DFT results

[DFT-PBEsol] SrCa3Ag6Ga2 (R3m): B_0 = 62 GPa
[vdW-DF3-opt1] monoclinic CuBiO2 (C2/m, #12): computed smallest direct gap = 1.456 eV
[DFT-r2SCAN] monoclinic Mg2Zn2Se3Te (Cm, #8): E_form = -1.06 eV/atom
[AM05] rhombohedral Ga4B3Sb7 (R3m, #160) (remark: doubtful: it includes the strain energy of another functional's geometry): E_form = 0.25 eV/atom
[mBEEF] orthorhombic La2CuC (Immm, #71): near-Fermi-level density of states (DOS, window half-width ≈ 0.2 eV) = 0.706 states/eV per atom, ⟨v_F⟩ = 3.321 10⁵ m/s
[DFT-PBEsol] monoclinic Cu2HgGeS3Te (Cm, #8): cell volume per atom = 21.4 Å3/atom
[DFT-r2SCAN] LuHfGe4 (Pm): near-Fermi-level density of states (DOS, window half-width ≈ 0.4 eV) = 0.269 states/eV per atom, maximum zone-centre phonon frequency ω_max of the modelled cell = 245.5 cm-1
[r2SCAN-L] Nb3WO8 (Pm-3m): cell volume per atom = 10.2 Å3/atom
[PET-OMat-S (machine-learned potential)] cubic BaPbMo2O6 (Fm-3m, #225): B_0 = 153 GPa
[r2SCAN+rVV10] YNiP2 (I-4m2): E_form = -1.18 eV/atom
[rVV10] InGeSbSe4 (R3m), +2.25% shear strain between [11-20] and [0001]: energy relative to the unstrained structure = 0.647 meV/atom, shear stress τ = 0.349 GPa
[HSE12] Ag3As (Pmmn): computed energy band gap = 0.00 eV
[DFT-r2SCAN] ScGe (Cmcm) (remark: without LO-TO splitting): highest optical phonon frequency at Γ = 264 cm-1
[HSE06+D3(BJ)] rhombohedral Sr3Bi2Se6 (R-3m, #166), -1.5% strain applied along the [1-100] axis: computed smallest direct gap = 1.320 eV
[DFT-r2SCAN] La2Pd2O5 (P42/m): E_form = -2.40 eV/atom
[optB88-vdW] Na2N3Br (P4/mbm): cell volume per atom = 17.0 Å3/atom
[r2SCAN+SOC] trigonal Hf3C2N (P-3m1, #164): cell volume per atom = 12.2 Å3/atom
[DFT (LDA)] tetragonal SrLaRh2N2 (P-4m2, #115) (remark: doubtful: it includes the strain energy of another functional's geometry): E_form = -0.91 eV/atom
[rSCAN] triclinic CsSiSe3 (P-1, #2) (remark: doubtful: it includes the strain energy of another functional's geometry): E_form = -0.84 eV/atom
[DFT-HSE06] SrGe4Se5 (Immm): density = 5.317 g/cm3, average nearest-neighbor distance = 2.795 Å, a = 4.060 Å, unit-cell parameter b = 5.782 Å, unit-cell parameter c = 20.57 Å, average nearest-neighbor distance at the 6-coordinate Ge site = 2.864 Å
[DFT-HSE06] tetragonal Cd2PAt (I-42d, #122): a = 6.528 Å, unit-cell parameter c = 12.62 Å, density = 5.753 g/cm3, average nearest-neighbor distance = 2.663 Å, P–neighbour distance averaged over the 4 closest atoms = 2.485 Å
[r2SCAN+SOC] tetragonal MgPt4AgSb (P4/mmm, #123): E_form = -0.40 eV/atom
[PBEsol+D3] trigonal Zn2SeCl2 (P-3m1, #164): lowest Γ-point phonon frequency excluding acoustic modes (imaginary reported as negative) = 76.04 cm-1
[SevenNet-l3i5 (machine-learned potential)] orthorhombic Cu2CaGeS2Te2 (Fmm2, #42): cell volume per atom = 25.0 Å3/atom
[DFT-PBEsol] monoclinic CsKAg2ZrS4 (P2, #3), (010) biaxial strain, ε = +1.2%: energy relative to the unstrained structure = 1.373 meV/atom, mean in-plane stress σ_∥ (positive = tensile) = 0.664 GPa
[DFT-HSE06] cubic VIr (Pm-3m, #221): computed energy band gap = 0.00 eV
[DFT-r2SCAN] zinc blende BeS (F-43m, #216): cell volume per atom = 14.5 Å3/atom
[PBEsol on HSE06 bands + spin-orbit coupling] orthorhombic InAl2NP2 (Imm2, #44): electron mobility (directional average, 300 K) = 964.8 cm²/Vs, mean electron mobility in the plane of strain at 300 K = 855.0 cm²/Vs, μ_n (300 K, normal to strain plane) = 1185 cm²/Vs, μ_h (300 K, directional average) = 82.81 cm²/Vs, μ_h (strain-plane average, 300 K) = 97.73 cm²/Vs, hole drift mobility perpendicular to the plane of strain (T = 300 K) = 52.96 cm²/Vs
[DFT (LDA)] Mg2Cu3S4Te (R3m), +1.5% uniaxial strain along [0001]: cell volume per atom = 20.3 Å3/atom
[DFT-PBEsol] ZnSnF6 (R-3), +3% biaxial strain in the (0001) plane: energy relative to the unstrained structure = 1.726 meV/atom, mean in-plane stress σ_∥ (positive = tensile) = 0.668 GPa
[DFT-r2SCAN] orthorhombic Ca4Cu4As2BiSb (Imm2, #44): cell volume per atom = 22.0 Å3/atom
[DFT-r2SCAN] orthorhombic SrMgIn4Pd2 (Immm, #71): a = 4.371 Å, unit-cell parameter b = 8.032 Å, unit-cell parameter c = 10.53 Å, density = 7.043 g/cm3, average nearest-neighbor distance = 2.747 Å